Calculated properties

We ran MACE-MPA-0 (machine-learned potential) on HfCuIn (P6_3/mmc, no. 194) and found that its c44 is 58.71 GPa, its Hill-averaged Poisson ratio is 0.282, its longitudinal wave velocity of the polycrystalline aggregate is 4.138 km/s, its transverse elastic wave velocity in the polycrystal is 2.280 km/s and its θD from elastic constants is 287.3 K.
When CaRh3Ga2 (P6/mmm) is calculated with HSE06, the c44 is 75.91 GPa, the Hill-averaged Poisson ratio is 0.298, the longitudinal wave velocity of the polycrystalline aggregate is 5.300 km/s, the transverse elastic wave velocity in the polycrystal is 2.842 km/s and the θD from elastic constants is 366.6 K.
We ran PET-OMat-S (machine-learned potential) on MgSc2Pd3 (P4/mmm, no. 123) and found that its c44 is 45.80 GPa, its Hill-averaged Poisson ratio is 0.351, its longitudinal wave velocity of the polycrystalline aggregate is 4.563 km/s, its transverse elastic wave velocity in the polycrystal is 2.184 km/s and its θD from elastic constants is 281.0 K.
We ran PET-OMat-S (machine-learned potential) on Na2ZrAs2 (P-3m1) and found that its c44 is 30.09 GPa, its Hill-averaged Poisson ratio is 0.214, its longitudinal wave velocity of the polycrystalline aggregate is 3.854 km/s, its transverse elastic wave velocity in the polycrystal is 2.324 km/s and its θD from elastic constants is 266.6 K.
We ran SevenNet-l3i5 (machine-learned potential) on MgSnTe2 (P3m1) and found that its c44 is 9.78 GPa, its Hill-averaged Poisson ratio is 0.350, its longitudinal wave velocity of the polycrystalline aggregate is 3.075 km/s, its transverse elastic wave velocity in the polycrystal is 1.476 km/s and its θD from elastic constants is 150.2 K.
When HfZrVN3 (P3m1, no. 156) is calculated with PET-OMat-S (machine-learned potential) (remark: not the ground state), the c44 is 167.4 GPa, the Hill-averaged Poisson ratio is 0.262, the longitudinal wave velocity of the polycrystalline aggregate is 6.676 km/s, the transverse elastic wave velocity in the polycrystal is 3.792 km/s and the θD from elastic constants is 564.9 K.
We ran PBEsol on GaAl2B2Sb5 (R3m) and found that its c44 is 31.57 GPa, its Hill-averaged Poisson ratio is 0.263, its empirically predicted hardness HV is 5.422 GPa, its longitudinal wave velocity of the polycrystalline aggregate is 4.659 km/s, its transverse elastic wave velocity in the polycrystal is 2.641 km/s and its θD from elastic constants is 301.7 K.
When In4GaAlP6 (P3m1, no. 156) is calculated with PET-OMAD-S+D3(BJ) (machine-learned potential), the c44 is 27.11 GPa, the Hill-averaged Poisson ratio is 0.308, the empirically predicted hardness HV is 4.910 GPa, the longitudinal wave velocity of the polycrystalline aggregate is 5.121 km/s, the transverse elastic wave velocity in the polycrystal is 2.700 km/s and the θD from elastic constants is 316.0 K.
When Mn4Pt3Ni (P4/mmm, no. 123) is calculated with MACE-MPA-0 (machine-learned potential), the c44 is 113.9 GPa, the Hill-averaged Poisson ratio is 0.346, the longitudinal wave velocity of the polycrystalline aggregate is 4.608 km/s, the transverse elastic wave velocity in the polycrystal is 2.238 km/s and the θD from elastic constants is 307.5 K.
When LaRu2Si2N (I4/mmm, no. 139) is calculated with SevenNet-l3i5 (machine-learned potential), the c44 is 35.69 GPa, the Hill-averaged Poisson ratio is 0.385, the longitudinal wave velocity of the polycrystalline aggregate is 5.550 km/s, the transverse elastic wave velocity in the polycrystal is 2.402 km/s and the θD from elastic constants is 316.6 K.
We ran MACE-MPA-0 (machine-learned potential) on BaLaNO (R3m) and found that its c44 is 33.27 GPa, its Hill-averaged Poisson ratio is 0.289, its longitudinal wave velocity of the polycrystalline aggregate is 4.701 km/s, its transverse elastic wave velocity in the polycrystal is 2.562 km/s and its θD from elastic constants is 313.3 K.
When HfSi5Mo2Ru4 (I4/mmm, no. 139) is calculated with PET-OMAD-S (machine-learned potential), the c44 is 100.6 GPa, the Hill-averaged Poisson ratio is 0.327, the longitudinal wave velocity of the polycrystalline aggregate is 6.190 km/s, the transverse elastic wave velocity in the polycrystal is 3.140 km/s and the θD from elastic constants is 440.9 K.